With a search for surface states (r2SCAN), we obtain for monoclinic Sr$_{8}$PtSi$_{2}$O$_{14}$ (C2, monoclinic) (remark: may differ on a face or cut of like energy) a calculated extent of unoccupied surface states into the band gap of 0.09 eV, a calculated extension of filled surface states into the gap from the valence band edge of 0.00 eV and a calculated part of the energy gap E$_{g}$ taken up by surface states of 0.09 eV.
With a search for surface states (r2SCAN), we obtain for orthorhombic BeGeN$_{2}$ (Pna2$_{1}$, orthorhombic) (remark: may differ on a face or cut of like energy) a calculated extent of unoccupied surface states into the band gap of 0.89 eV, a calculated extension of filled surface states into the gap from the valence band edge of 0.15 eV and a calculated part of the energy gap E$_{g}$ taken up by surface states of 1.05 eV.
Calculations on orthorhombic Sr$_{3}$Sn$_{2}$O$_{7}$ (Cmcm, orthorhombic) with a search for surface states (r2SCAN) (remark: the crystal distorts in a learned potential) yield a calculated extent of unoccupied surface states into the band gap of 0.00 eV, a calculated extension of filled surface states into the gap from the valence band edge of 0.16 eV and a calculated part of the energy gap E$_{g}$ taken up by surface states of 0.16 eV.
Calculations on monoclinic Ag$_{2}$ZnGeTeS$_{3}$ (Cm, monoclinic) with a search for surface states (r2SCAN+rVV10) (remark: may differ on a face or cut of like energy; a narrow gap among heavy atoms, without spin-orbit coupling) yield a calculated extent of unoccupied surface states into the band gap of 0.00 eV, a calculated extension of filled surface states into the gap from the valence band edge of 0.00 eV and a calculated part of the energy gap E$_{g}$ taken up by surface states of 0.00 eV.
Calculations on SmVO4 (I41/a) with a search for surface states (r2SCAN) (remark: 4f levels left out) yield a calculated extent of unoccupied surface states into the band gap of 0.04 eV, a calculated extension of filled surface states into the gap from the valence band edge of 0.04 eV and a calculated part of the energy gap E$_{g}$ taken up by surface states of 0.08 eV.
With a search for surface states (r2SCAN), we obtain for tetragonal Ga$_{2}$SiTe (I$\bar{4}$2d, tetragonal) a calculated extent of unoccupied surface states into the band gap of 0.28 eV, a calculated extension of filled surface states into the gap from the valence band edge of 0.00 eV and a calculated part of the energy gap E$_{g}$ taken up by surface states of 0.28 eV.
Calculations on orthorhombic Cd$_{2}$ZnSe$_{3}$ (Imm2, orthorhombic) with a search for surface states (r2SCAN+rVV10) (remark: may differ on a face or cut of like energy) yield a calculated extent of unoccupied surface states into the band gap of 0.00 eV, a calculated extension of filled surface states into the gap from the valence band edge of 0.09 eV and a calculated part of the energy gap E$_{g}$ taken up by surface states of 0.09 eV.
Calculations on CuGa2AsS2 (I-4m2) with a search for surface states (r2SCAN) yield a calculated extent of unoccupied surface states into the band gap of 0.00 eV, a calculated extension of filled surface states into the gap from the valence band edge of 0.00 eV and a calculated part of the energy gap E$_{g}$ taken up by surface states of 0.00 eV.
With a search for surface states (r2SCAN), we obtain for InGa2P3 (Cc) (remark: may differ on a face or cut of like energy) a calculated extent of unoccupied surface states into the band gap of 0.31 eV, a calculated extension of filled surface states into the gap from the valence band edge of 0.00 eV and a calculated part of the energy gap E$_{g}$ taken up by surface states of 0.31 eV.
With a search for surface states (r2SCAN+rVV10), we obtain for cubic Cd$_{8}$Te$_{7}$Se (F$\bar{4}$3m, cubic) a calculated extent of unoccupied surface states into the band gap of 0.00 eV, a calculated extension of filled surface states into the gap from the valence band edge of 0.00 eV and a calculated part of the energy gap E$_{g}$ taken up by surface states of 0.00 eV.
With a search for surface states (r2SCAN+rVV10), we obtain for monoclinic Ag2HgSnSeS3 (Cm, No. 8) (remark: may differ on a face or cut of like energy; a learned potential puts a cut that couldn't be used 0.07 J/m² lower; a narrow gap among heavy atoms, without spin-orbit coupling) a calculated extent of unoccupied surface states into the band gap of 0.00 eV, a calculated extension of filled surface states into the gap from the valence band edge of 0.00 eV and a calculated part of the energy gap E$_{g}$ taken up by surface states of 0.00 eV.
With a search for surface states (r2SCAN), we obtain for tetragonal Cu$_{2}$MgGeTe$_{4}$ (I$\bar{4}$2m, tetragonal) (remark: a narrow gap among heavy atoms, without spin-orbit coupling) a calculated extent of unoccupied surface states into the band gap of 0.00 eV, a calculated extension of filled surface states into the gap from the valence band edge of 0.00 eV and a calculated part of the energy gap E$_{g}$ taken up by surface states of 0.00 eV.
Calculations on rhombohedral AgAsO$_{3}$ (R$\bar{3}$, rhombohedral) with a search for surface states (r2SCAN+rVV10) (remark: may differ on a face or cut of like energy) yield a calculated extent of unoccupied surface states into the band gap of 0.00 eV, a calculated extension of filled surface states into the gap from the valence band edge of 0.00 eV and a calculated part of the energy gap E$_{g}$ taken up by surface states of 0.00 eV.
With a search for surface states (r2SCAN), we obtain for zircon-type ScAsO4 (I41/amd) a calculated extent of unoccupied surface states into the band gap of 0.15 eV, a calculated extension of filled surface states into the gap from the valence band edge of 0.35 eV and a calculated part of the energy gap E$_{g}$ taken up by surface states of 0.50 eV.
With a search for surface states (r2SCAN), we obtain for rhombohedral ScInO$_{3}$ (R3c, rhombohedral) a calculated extent of unoccupied surface states into the band gap of 0.22 eV, a calculated extension of filled surface states into the gap from the valence band edge of 0.70 eV and a calculated part of the energy gap E$_{g}$ taken up by surface states of 0.92 eV.
With a search for surface states (r2SCAN), we obtain for triclinic Ba$_{3}$Ga$_{4}$O$_{9}$ (P$\bar{1}$, triclinic) a calculated extent of unoccupied surface states into the band gap of 0.03 eV, a calculated extension of filled surface states into the gap from the valence band edge of 0.19 eV and a calculated part of the energy gap E$_{g}$ taken up by surface states of 0.22 eV.
With a search for surface states (r2SCAN), we obtain for orthorhombic Mg$_{2}$SiO$_{4}$ (Pbam, orthorhombic) (remark: may differ on a face or cut of like energy) a calculated extent of unoccupied surface states into the band gap of 1.12 eV, a calculated extension of filled surface states into the gap from the valence band edge of 0.24 eV and a calculated part of the energy gap E$_{g}$ taken up by surface states of 1.36 eV.
Calculations on orthorhombic BaZn$_{2}$O$_{3}$ (Immm, orthorhombic) with a search for surface states (r2SCAN) (remark: may differ on a face or cut of like energy) yield a calculated extent of unoccupied surface states into the band gap of 0.04 eV, a calculated extension of filled surface states into the gap from the valence band edge of 0.00 eV and a calculated part of the energy gap E$_{g}$ taken up by surface states of 0.04 eV.
Calculations on monoclinic CaZr$_{4}$O$_{9}$ (C2/m, monoclinic) with a search for surface states (r2SCAN) (remark: may differ on a face or cut of like energy; a learned potential puts a cut that couldn't be used 0.14 J/m² lower; the crystal distorts in a learned potential) yield a calculated extent of unoccupied surface states into the band gap of 0.00 eV, a calculated extension of filled surface states into the gap from the valence band edge of 0.20 eV and a calculated part of the energy gap E$_{g}$ taken up by surface states of 0.20 eV.
With a search for surface states (r2SCAN), we obtain for orthorhombic BaZr$_{2}$O$_{5}$ (Pnma, orthorhombic) (remark: may differ on a face or cut of like energy) a calculated extent of unoccupied surface states into the band gap of 0.00 eV, a calculated extension of filled surface states into the gap from the valence band edge of 0.23 eV and a calculated part of the energy gap E$_{g}$ taken up by surface states of 0.23 eV.
With a search for surface states (r2SCAN), we obtain for BeGeAsP (Cc) a calculated extent of unoccupied surface states into the band gap of 0.41 eV, a calculated extension of filled surface states into the gap from the valence band edge of 0.00 eV and a calculated part of the energy gap E$_{g}$ taken up by surface states of 0.41 eV.
Calculations on cubic Ga$_{4}$AsP$_{3}$ (P$\bar{4}$3m, cubic) with a search for surface states (r2SCAN) yield a calculated extent of unoccupied surface states into the band gap of 0.33 eV, a calculated extension of filled surface states into the gap from the valence band edge of 0.00 eV and a calculated part of the energy gap E$_{g}$ taken up by surface states of 0.33 eV.
Calculations on tetragonal Cu$_{2}$GaAlSe$_{4}$ (I$\bar{4}$, tetragonal) with a search for surface states (r2SCAN) (remark: may differ on a face or cut of like energy) yield a calculated extent of unoccupied surface states into the band gap of 0.00 eV, a calculated extension of filled surface states into the gap from the valence band edge of 0.00 eV and a calculated part of the energy gap E$_{g}$ taken up by surface states of 0.00 eV.
With a search for surface states (r2SCAN), we obtain for rhombohedral InAsO$_{3}$ (R3m, rhombohedral) (remark: may differ on a face or cut of like energy; a learned potential puts a cut that couldn't be used 0.08 J/m² lower) a calculated extent of unoccupied surface states into the band gap of 0.00 eV, a calculated extension of filled surface states into the gap from the valence band edge of 0.30 eV and a calculated part of the energy gap E$_{g}$ taken up by surface states of 0.30 eV.